MACE-MPA-0 (machine-learned potential) gives LiPb (space group Fd$\bar{3}$m) a lowest optical phonon frequency at Γ (imaginary shown as negative) of 74.51 cm-1.
DFT-PBEsol gives AlGaPAs (space group Pm) (remark: doubtful) an electron effective mass m* of 0.17 m0.
DFT (LDA) gives 15R-zinc sulfide (-3% equibiaxial strain in (0001)) a directionally averaged hole effective mass (harmonic mean) of 0.380 m0. Experimentally, unstrained ZnS (phase not stated) has a hole mass of 0.59 m_e.
DFT-PBEsol predicts that Ag$_2$Cs$_2$Se$_4$Ti (space group P4$_2$/mcm) (with the lattice vectors of Cs$_2$Ag$_2$TiS$_4$) has a calculated bandgap energy of 1.09 eV.
RPBE predicts that SiGeO4 (space group P21) (+3% biaxial strain in the (001) plane) has a calculated bandgap energy of 4.26 eV.
DFT-PBEsol gives a sheet of Bi$_2$SeTe$_2$ (ε$_{biax}$ = +0.8% in plane) an ionization potential (IP) of 5.51 eV.
LAK predicts that TaNbW2 (space group P2/m) (remark: doubtful: it includes the strain energy of another functional's geometry) has a ΔH$_f$ of 0.02 eV atom⁻¹.
DFT-PBEsol gives KSc2AgO4 (space group C2/m) (-1.5% uniaxial strain along [100]) a strain energy per atom of 0.250 meV per atom and a uniaxial stress (tension positive) of -0.101 GPa.